Computed values

## Cu14ZnIn in No. 123, neutral copper vacancy (VCu) (site 1 of 5), 32-atom supercell
GGA-PBEsol results
DOS within ~0.4 eV of EF: 0.308 states/eV per atom